Calculations on monoclinic Na2Ti2O4(OH)2·H2O [P2, No. 3] with HSE06 yield a calculated smallest valence-to-conduction band separation at the same k-point of 4.25 eV.